DFT (r2SCAN) predicts that a spinel Lu₂MgS₄(100) slab (remark: may be polar) has an E_surf of 0.87 J/m².

DFT-PBEsol gives the (40-1) surface of In4SbS8 [Cm] an E_surf of 0.08 J/m².

r2SCAN+rVV10 gives a Te₂SeO₇(010) slab [#31] an E_surf of 0.35 J/m².

DFT (r2SCAN) gives a Li₂GeO₃(100) slab [#36] an E_surf of 0.66 J/m².

DFT (r2SCAN) gives a Zr₆MnZn₅(001) slab [#71] (no spin) an E_surf of 1.75 J/m².

r2SCAN+rVV10 gives a KIrSi(001) slab [#129] an E_surf of 0.14 J/m².

DFT (r2SCAN) predicts that a TiW₇(102) slab [#123] has an E_surf of 3.67 J/m².

r2SCAN+rVV10 predicts that the (111) surface of Cu2ZnSnTe2Se2 [C2] has an E_surf of 0.51 J/m².